TASK predicts that a silicon vacancy near the interface of SiO₂ with the two polar faces of 4H-SiC in model 3 (5.8 Å into the 4H-SiC from interface 1, the Si face, (0001), of 4H-SiC against SiO2, at a site bonded to 4 C) (remark: one site in one model; a metastable level in HSE06; the defect moves or rebonds away from this site; includes a wider rearrangement of the stack; the same calculation in HSE06 missed its lab check) has a transition level above valence band of 4H-SiC (+1/-1) of 1.48 eV. PBEsol on HSE06 geometries gives the complex formed by Al replacing Zr and Sc replacing Zr in m-zirconia (charge -1, spin 1/2, about C1 symmetry, nucleus: O with 3 Zr at 2.05 to 2.19 Å, 2.77 Å from the atom with the most spin) (remark: this charge is never the stable one) an isotropic ¹⁷O hyperfine coupling a of -6.13 MHz, an axial ¹⁷O hyperfine coupling b (A∥ = a + 2b) of -9.54 MHz, a quadrupole coupling eQVzz/h of ¹⁷O of 0.92 MHz and a net spin on the atom (in its Voronoi cell) of 0.060 electrons. r2SCAN molecular dynamics gives the recoil ejection of S from the surface of initially clean Cu(111) with 18.2 S atoms added per nm² (kick along the outward normal to the S atom, which has 3 S-Cu bonds to the surface and is outermost, 0.66 nm² cell at 0 K, one trajectory after a recoil of 5.235 eV) a greatest force pulling the S back of 3.45 eV/Å, a rise of the S at the greatest force of 0.70 Å, an angle of its flight from the normal (as the S comes clear) of 24 degrees, a kinetic energy of its lateral motion (as the S comes clear) of 0.03 eV, a kinetic energy of the slab (as the S comes clear) of 0.33 eV and a largest displacement in the slab (as the S comes clear) of 0.57 Å. HSE06 gives Ni replacing Si in zinc blende Si₀.₅Ge₀.₅ (an ordered alloy, charge -1, spin 1/2, about Cs symmetry, nucleus: Ge with 1 Ni at 2.29 Å and 3 Si at 2.35 to 2.43 Å, 2.29 Å from the atom with the most spin) (remark: not the lowest state that a search found; not HSE06's ground state; the isotropic part lacks core polarization) an isotropic ⁷³Ge hyperfine coupling a of 17.4 MHz and an axial ⁷³Ge hyperfine coupling b (A∥ = a + 2b) of 3.75 MHz. r2SCAN gives w-ZnS:Ca with Ca at 8.33% of cation sites (stress-free, one quasi-random Zn44Ca4S48 cell) (remark: not checked against measurements) a longitudinal sound speed along c at open circuit of 5.47 km/s. HSE06 gives Mn on Ta's site in ferroelectric LiTaO3 (R3c) (remark: a less sure level; less sure for a partly filled d or f shell; the host's gap is unsure; this method missed its lab check) a transition level above valence band (-1/-2) of 2.87 eV, a transition level below conduction band (-1/-2) of 2.55 eV, a transition level above valence band (-2/-3) of 3.53 eV and a transition level below conduction band (-2/-3) of 1.90 eV. HSE06 on r2SCAN geometries gives an O atom (bonded to 3 Ga at 1.83 to 1.99 Å) in amorphous Ga-Zn-O with Ga:Zn = 2:1 (defect-free, quenched sample 4) (remark: such values missed their lab check; a learned potential made the glass) a quadrupole coupling C_Q of ¹⁷O of 5.72 MHz. PBEsol on HSE06 geometries gives a Ga dangling bond (backed by two As and one O) with Si in place of the Ga (charge +2; 0.9 Å into the In0.5Ga0.5As from the interface; nearest its centre are Si at 0.0 Å, O at 1.6 Å and As at 2.3 Å) in a stack of Al₂O₃ on In₀.₅Ga₀.₅As(001) (cation-term.) (remark: atoms' shifts narrowly missed their lab check; one small model of the interface; the alloy is an ordered stand-in; includes a wider rearrangement of the stack; the defect has rebonded away from its first site) an initial-state In 3d binding-energy shift caused by the defect (one atom 3.9 Å from the defect's centre) of 0.74 eV, an initial-state O 1s binding-energy shift caused by the defect (one atom 3.9 Å from the defect's centre) of 0.32 eV, an initial-state O 1s binding-energy shift caused by the defect (one atom 4.0 Å from the defect's centre) of 0.35 eV, an initial-state As 3d binding-energy shift caused by the defect (one atom 4.1 Å from the defect's centre) of 0.57 eV, an initial-state In 3d binding-energy shift caused by the defect (one atom 4.1 Å from the defect's centre) of 0.40 eV and an initial-state O 1s binding-energy shift caused by the defect (one atom 4.1 Å from the defect's centre) of 0.36 eV. HSE06 predicts that Ni replacing Bi in BiSbTe₃ (P2/m) (an ordered alloy) (remark: a further charge may be stable; this method missed its lab check) has a highest stable charge of 0.00 e. ωB97M-V/SMD//B3LYP-D4 gives the second transition state in the aqueous cleavage of the Sc-O bond of Sc(OH)2(H2O)-OSi(OH)3 (a cluster model of a silicate of Sc) by HF (3 further explicit waters, etchant at 1 mol/L, a path on which the metal first binds the new group; at this point: Sc-O breaks) a Sc-O Wiberg bond order (bond to the leaving group) of 0.10, an intrinsic atomic orbital charge on the central Sc of 1.43 e and an intrinsic atomic orbital charge on the leaving O of -1.05 e. rev-vdW-DF2 on r2SCAN+rVV10 geometries gives one Kr atom in amorphous phase of TiSi₂O₆ (at one cell's lowest site, centred 2.73 Å from the nearest atom of the undisturbed glass, closest contact Kr to O 2.98 Å) (remark: not checked against measurements; a learned potential made the glass; bonds of the glass change; counted from a lower form of the glass) a solution energy (from the free gas, negative if bound) of 0.21 eV. HSE06 + one-dimensional multiphonon theory gives the complex formed by O replacing As and a H interstitial defect in cubic gallium arsenide (net spin 1 μB at charge +1 and 0 μB at charge 0, in a metastable form at charge 0) (remark: one charge is never the lowest (negative U); it has rearranged away from the named sites; one vibration describes it poorly; other routes probably dominate; such values missed their lab check badly, and real capture can be far faster) a direct multiphonon capture cross-section at 300 K (electron capture at charge +1) of 3.5e-17 cm², a direct multiphonon capture cross-section at 150 K (electron capture at charge +1) of 4.7e-18 cm², a direct multiphonon capture cross-section at 450 K (electron capture at charge +1) of 1.3e-16 cm², a direct multiphonon capture coefficient at 300 K (electron capture at charge +1) of 1.7e-09 cm³/s and an activation energy of the capture cross-section near 300 K (electron capture at charge +1) of 0.08 eV. a collision-limit estimate on PBE0-D3(BJ) predicts that the gas-phase reaction Hf(NCO)(OMe)3 → Hf(OMe)3 + NCO (remark: not checked against measurements) has a log10 of an upper bound on the high-pressure rate constant in s⁻¹ (200 °C) of -37.7, a log10 of an upper bound on the high-pressure rate constant in s⁻¹ (300 °C) of -27.7 and a log10 of an upper bound on the high-pressure rate constant in s⁻¹ (400 °C) of -20.6. HSE06 + transition-state theory with r2SCAN prefactors predicts that H_i in a-In-Sn-Zn-O (In:Sn:Zn = 4:1:1) (mean over sites) (remark: a learned potential made the glass; not checked against measurements; only 5 of 18 sites gave a value; in r2SCAN it would probably ionise first at some sites; a larger cell would probably lower r2SCAN's barrier at most sites) has a log10 of the lowest-barrier hop's rate per second (charge -1, from H on metal to a hydroxyl, at 100 °C) of 3.5, a log10 of the lowest-barrier hop's rate per second (charge -1, from H on metal to a hydroxyl, at 250 °C) of 6.4 and a log10 of the lowest-barrier hop's rate per second (charge -1, from H on metal to a hydroxyl, at 400 °C) of 8.0. ωB97M-V/C-PCM//B3LYP-D4 gives the aqueous oxidation of the Si-H bond of Si(SiH3)2F-H (a cluster model of silicon) by ClO⁻ (3 further explicit waters, etchant at 1 mol/L, multistep oxidation) (remark: this method missed its lab check; no saddle was found, so a constrained structure stands in for it) a Gibbs energy of the first transition state relative to the separated reactants (Si-O forms, 25 °C) of 38.1 kJ/mol. r2SCAN+rVV10 predicts that the band of the Si-O stretch of OH bonded to Si (mixed with the bend of OH bonded to Si; motion of the slab's own bonds; 5 modes per cell) at the reacting site before the step O-SiMe3* + AlMe3 → O-AlMe2* + SiMe4 (earlier: SiMe3(NMe2) binds at O-H and loses NMe2 as HNMe2) on low-cristobalite SiO₂(101) (single-silanol coverage: 4.9 nm⁻²) (1.6 nm² cell) has a mean length of the stretching bonds of 1.629 Å, a Cartesian force constant between the bond's two atoms (along the bond) of 26.4 eV/Å² and a share of the named motion in the band of 52 %. RPBE predicts that ruthenium substituting for nickel at the Σ5 (310)[001] symmetric tilt grain boundary in fluorite NiSi₂ (one solute atom per 0.92 nm²) (remark: not checked against measurements) has a segregation energy from a substitutional site in bulk NiSi2 (negative if bound) (most stable site) of 0.05 eV. PBEsol on HSE06 geometries predicts that the complex formed by Be replacing Ga and S replacing O in monoclinic gallium oxide (charge 0, spin 1/2, on the Ga site with 4 O at a mean 1.84 Å and the O site with 3 Ga at a mean 1.91 Å, about Cs symmetry, nucleus: O with 3 Ga at 1.84 to 1.93 Å, 3.07 Å from the atom with the most spin, mean of 2 alike) (remark: this charge is never the stable one) has an isotropic ¹⁷O hyperfine coupling a of -4.33 MHz, an axial ¹⁷O hyperfine coupling b (A∥ = a + 2b) of -3.16 MHz, a quadrupole coupling eQVzz/h of ¹⁷O of 6.61 MHz and a net spin on the atom (in its Voronoi cell) of 0.020 electrons. PBE0-D3(BJ)//ωB97X-D3(BJ) gives the reactant complex of the gas-phase protolysis Rh(Me-amd)(CO)2 + N2H4 → Rh(NH2NH)(CO)2 + HMe-amd (singlet; HMe-amd: N,N'-dimethylacetamidine, Me-amd: N,N'-dimethylacetamidinate) (remark: not checked against measurements) an enthalpy at 298 K relative to the separated reactants of -24.4 kJ/mol. ωB97M-V//ωB97X-D3(BJ) predicts that the gas-phase protolysis Ru(Me-amd)2(CO)2 + H2O2 → Ru(Me-amd)(OOH)(CO)2 + HMe-amd (HMe-amd: N,N'-dimethylacetamidine, Me-amd: N,N'-dimethylacetamidinate) has a Eckart tunneling factor at the highest transition state (100 °C) of 1, a Eckart tunneling factor at the highest transition state (200 °C) of 1, a Eckart tunneling factor at the highest transition state (300 °C) of 1 and a Eckart tunneling factor at the highest transition state (400 °C) of 1. ωB97M(2) with measured sublimation enthalpies and rev-vdW-DF2's formation energy of the solid gives the reaction Cu(hfac)(cod)(g) + [Al(N(CH3)2)3]2(g) → CuAl(s) + Al(N(CH3)2)2(hfac)(g) + cod(g) + 4 CH3NCH2(g) + 2 H2(g) (cod: 1,5-cyclooctadiene, hfac: hexafluoroacetylacetonate) (remark: the same calculation in ωB97M-V missed its lab check) a reaction enthalpy at 298 K of 5.78 eV. PBEsol on HSE06 geometries gives the complex formed by N replacing O and Ti replacing Mg in B1 magnesium oxide (charge +2, spin 1/2, about C2v symmetry, nucleus: Ti with 5 O at 1.98 to 2.01 Å and 1 N at 2.00 Å, part of the defect, 2.0 Å from the atom with the most spin) a net spin on the atom (in its Voronoi cell) of -0.016 electrons. PBEsol ΔSCF on r2SCAN+rVV10 geometries gives a Hf atom (bonded to 4 Cl, and to O and N of the surface) of intact adsorbed HfCl4 on monoclinic HfO₂(001) after amination, with bridge-bonded NH₂ at 3.8 nm⁻² and bridge-bonded OH at 3.8 nm⁻² (coverage 0.95 per nm²) (remark: its lab check passed, but had no case like this; the surface is metastable, as it has a lower form; its calibration, in a metal, may not carry over; less sure for a transition metal in a compound) a core-level Hf 4f7/2 binding energy (from the vacuum level of the adsorbate-free surface, calibrated to one measured line) of 21.17 eV. PBEsol ΔSCF on r2SCAN+rVV10 geometries gives a C atom (in C5H16NSi2; bonded to 3 H and Si; one of 5 alike) of reacted SiMe3(NHSiMe3) (split into C5H16NSi2 (on Pt) and CH3 (on Pt)) on clean Pt(111) (coverage 0.94 per nm²) (remark: not checked against measurements; other products may be lower) a core-level C 1s binding-energy shift (relative to C bonded to 3 H and Si in gaseous SiMe3(NHSiMe3), after adding the adsorbate-free surface's work function) of -0.20 eV. HISS gives an oxygen–zirconium divacancy in ordered Hf₀.₅Zr₀.₅O₂ (Pc) (on the O site with 2 Hf + 1 Zr neighbours at a mean 2.11 Å, net spin 1 μB at charge +1 and 0 μB at charge 0, in a metastable form at charge 0) (remark: the host also self-traps holes; from an extrapolated curve; such barriers missed their lab check, and real ones can be far lower) a classical capture barrier from the configuration-coordinate curves (hole capture at charge 0) of 0.03 eV. harmonic transition-state theory on RPBE//rev-vdW-DF2 gives the reaction SiBr2I2* → SiBrI2* + Br* on Si/Ti-terminated C54-TiSi2(131) (axes a < b < c) (remark: it probably has a faster way to split; an earlier saddle may be higher; a reactant or product has no intact minimum) a log10 of the backward rate constant in s⁻¹ (300 °C, per site at unit coverages) of -1.2. DD-PBE0 on HSE06 geometries predicts that Cr replacing Ga in zinc blende gallium phosphide (charge -2, spin 5/2, about Td symmetry, nucleus: Cr with 4 P at 2.40 Å, part of the defect and with the most spin) (remark: transition-metal guests' couplings missed their lab check; the orbital term is left out, and may be large) has an isotropic ⁵³Cr hyperfine coupling a of 13.2 MHz and an axial ⁵³Cr hyperfine coupling b (A∥ = a + 2b) of 0.00 MHz. r2SCAN+rVV10//rev-vdW-DF2 gives cleavage of SiCl₄* into SiCl₃* + Cl* on a CoSi₂(111) slab terminated by Si and pre-covered by 3.4 acac per nm² (1.49 nm² cell, acac: acetylacetonate) (remark: the same calculation in rev-vdW-DF2 missed its lab check on clean surfaces' barriers; the surface itself rearranges; the layer rearranges into a lower form than its reference; the layer has a lower arrangement that the search missed; the barrier may be too high, as the path starts above the reactants' lowest state; counts from the reactant's rearranged layer; the top may be too high, as its layer is in a higher form than the reactant's; the barrier may be too low, as DFT didn't follow the whole path) an activation barrier from the adsorbed reactant of 2.32 eV. RPBE on rescaled r2SCAN geometries gives S at a vacancy trap on the O sublattice of ruthenium dioxide (P4₂/mnm) (S next to 3 Ru and 1 O) (remark: not checked against measurements; run without spin, though r2SCAN would give the crystal moments) a binding energy of interstitial S to the vacancy (positive if they attract, without zero-point energy) of 4.31 eV and a binding energy of interstitial S to the vacancy (positive if they attract, with zero-point energy from r2SCAN) of 4.35 eV. LAK on r2SCAN+rVV10 geometries gives HfS₂ (P-3m1) with 4.17% of the Hf sites occupied by Re (6.2×10²⁰ cm⁻³) (bulk layered crystal, periodic array of neutral dopants, at the undoped r2SCAN+rVV10 lattice, no spin-orbit coupling) (remark: not checked against measurements; one dopant per cell can't show mixed charge states) a number of free carriers per dopant in the host's bands of 0.00. r2SCAN gives a Zn atom (bonded to 4 O; 3.12 Å from the defect) at an O vacancy (charge +2; the missing O was bonded to 1 In and 3 Zn; nearest metals Zn at 2.3 Å, Zn at 2.3 Å, Zn at 2.5 Å, In at 2.5 Å and Zn at 3.1 Å) in amorphous In-Zn oxide (In:Zn = 1:3) (remark: such values missed their lab check; a learned potential made the glass; includes a lasting rearrangement of the glass) a quadrupole coupling C_Q of ⁶⁷Zn of -14.7 MHz and a field-gradient asymmetry η of 0.61. HSE06 gives an undercoordinated In with one dangling bond, two bonds to As and one to O near the interface of Al₂O₃-capped, In-terminated InAs(001) (0.5 Å into the InAs from interface 2, the lower cation-terminated (001) face of InAs against Al2O3) (remark: one site in one model) a net spin moment (charge state +1) of 0.00 μB, a length of the In atom's shortest bond, to O (charge state +1) of 2.065 Å and an intrinsic atomic orbital (IAO) charge of the In atom (charge state +1) of 0.71 e.